Calculated properties

Zr2TiCo2Si3 in Cmc21 (-1% biaxial strain in the (001) plane) was studied in r2SCAN, where its first-shell Si bond distance (max.) equals 2.903 angstrom and its out-of-plane strain ε<sub>⊥</sub> for the (001) orientation equals 0.573 %.

orthorhombic Ti<sub>2</sub>NbVSi<sub>4</sub> (titanium niobium vanadium silicide) in No. 47 (-3% biaxial strain in the (010) plane) was studied in r2SCAN, where its first-shell Si bond distance (max.) equals 2.928 angstrom and its out-of-plane strain ε<sub>⊥</sub> for the (010) orientation equals 2.728 %.

orthorhombic TiSi (titanium silicide) in No. 65 (+1% uniaxial strain along [001]) was studied in r2SCAN, where its first-shell Si bond distance (max.) equals 2.817 angstrom and its mean ε<sub>trans</sub> equals -0.343 %.

monoclinic Ge<sub>3</sub>Mo<sub>2</sub>Si<sub>3</sub>Ti in No. 5 (+2.4% uniaxial strain along [010]) was studied in r2SCAN, where its first-shell Si bond distance (max.) equals 2.876 angstrom and its mean ε<sub>trans</sub> equals -0.391 %.

monoclinic CGe<sub>6</sub>PbSi<sub>6</sub> in No. 8 (+0.5% biaxial strain in the (001) plane) was studied in r2SCAN, where its first-shell Si bond distance (max.) equals 2.444 angstrom and its out-of-plane strain ε<sub>⊥</sub> for the (001) orientation equals -0.189 %.

monoclinic TiPtNi<sub>2</sub>Si<sub>4</sub> (titanium platinum nickel silicide) in No. 6 (-2% uniaxial strain along [001]) was studied in r2SCAN, where its first-shell Si bond distance (max.) equals 2.657 angstrom and its mean ε<sub>trans</sub> equals 0.739 %.

Within r2SCAN, orthorhombic Ru<sub>3</sub>Al<sub>2</sub>Si (ruthenium aluminum silicide) in No. 65 (+4.5% biaxial strain in the (100) plane) is found to have a first-shell Si bond distance (max.) of 2.592 angstrom and an out-of-plane strain ε<sub>⊥</sub> for the (100) orientation of -3.184 %.

Within r2SCAN, Ge5Si7C4 in Pm (at 20 GPa) is found to have a first-shell Si bond distance (max.) of 2.282 angstrom and a ΔV/V<sub>0</sub> of -12.35 %.

monoclinic Bi<sub>2</sub>O<sub>7</sub>Si<sub>2</sub> in No. 12 (+1% biaxial strain in the (001) plane) was studied in HSE06, where its first-shell Si bond distance (max.) equals 1.648 angstrom and its out-of-plane strain ε<sub>⊥</sub> for the (001) orientation equals -1.224 %.

monoclinic Cu<sub>2</sub>Se<sub>3</sub>Si in No. 14 (-1.5% biaxial strain in the (001) plane) was studied in PBEsol, where its first-shell Si bond distance (max.) equals 2.337 angstrom and its out-of-plane strain ε<sub>⊥</sub> for the (001) orientation equals 1.607 %.

Within r2SCAN, orthorhombic TiNi<sub>2</sub>Si<sub>6</sub> (titanium nickel silicide) in No. 71 is found to have a first-shell Si bond distance (max.) of 2.852 angstrom.

Within r2SCAN, monoclinic Au<sub>4</sub>Ge<sub>3</sub>SiY<sub>4</sub> in No. 8 (+2.4% biaxial strain in the (010) plane) is found to have a first-shell Si bond distance (max.) of 2.531 angstrom and an out-of-plane strain ε<sub>⊥</sub> for the (010) orientation of -1.924 %.